First-principles data

## GaSi$_2$Se (P-3m1), temperature: 300
Boltzmann equation in r²SCAN+rVV10 results
average κ$_L$ at 300 K (BTE, r2SCAN): 24.56 W m⁻¹ K⁻¹
lattice thermal conductivity along the least conductive direction at 300 K (BTE, r2SCAN): 1.22 W m⁻¹ K⁻¹
lattice thermal conductivity anisotropy κ$_{max}$/κ$_{min}$ at 300 K (dispersion-corrected r2SCAN): 29.7
mean relative phonon linewidth at 300 K (dispersion-corrected r2SCAN): 0.5 %
ratio of coherence conductivity κ$_c$ to total lattice thermal conductivity κ$_L$ at 300 K (BTE with the r2SCAN functional): 0.41 %

## PtIrTeSe$_3$ (Pnma), temperature: 300
Boltzmann equation in r²SCAN results
average κ$_L$ at 300 K (BTE, r2SCAN): 16.69 W m⁻¹ K⁻¹
r2SCAN average phonon linewidth-to-frequency ratio at 300 K: 0.3 %
ratio of coherence conductivity κ$_c$ to total lattice thermal conductivity κ$_L$ at 300 K (BTE with the r2SCAN functional): 0.92 %

## wurtzite BeO, temperature: 300, grain: 20
Boltzmann equation in r²SCAN+rVV10 results
average κ$_L$ at 300 K (BTE, r2SCAN): 392.58 W m⁻¹ K⁻¹
lattice thermal conductivity along the least conductive direction at 300 K (BTE, r2SCAN): 390.26 W m⁻¹ K⁻¹
ratio of largest to smallest principal lattice thermal conductivity at 300 K from the phonon Boltzmann equation at the r²SCAN level: 1.01
r2SCAN BTE mode-averaged phonon linewidth normalized by frequency at 300 K: 0.20 %
ratio of coherence conductivity κ$_c$ to total lattice thermal conductivity κ$_L$ at 300 K (BTE with the r2SCAN functional): 0.00 %
r²SCAN+rVV10 κ$_l$,avg at T = 300 K and grain size d = 20 nm: 56.4 W m⁻¹ K⁻¹
experimental value: thermal conductivity = 272 W/(m K) (ceramic, 300 K, 2% porosity)

## Ca$_2$Pt$_3$O$_8$ (R-3m), temperature: 300
Boltzmann equation in r²SCAN results
average κ$_L$ at 300 K (BTE, r2SCAN): 26.97 W m⁻¹ K⁻¹
lattice thermal conductivity along the least conductive direction at 300 K (BTE, r2SCAN): 16.06 W m⁻¹ K⁻¹
ratio of largest to smallest principal lattice thermal conductivity at 300 K from the phonon Boltzmann equation at the r²SCAN level: 2.02
r2SCAN BTE mode-averaged phonon linewidth normalized by frequency at 300 K: 0.60 %
ratio of coherence conductivity κ$_c$ to total lattice thermal conductivity κ$_L$ at 300 K (BTE with the r2SCAN functional): 1.00 %